Calculated properties

Formula, Space group, Theory, Result
CaBeGe, "P4/nmm, tetragonal", r2SCAN, density 3.62 g/cm³; energy above competing phases 61 meV/atom; cohesive energy 3.70 eV/atom; states at Fermi level 0.10 per eV per atom
Mg3SiS4Br2, P21, diffusion Monte Carlo on cohesion (with LDA's fixed nodes), cohesive energy by diffusion Monte Carlo 3.83 eV per atom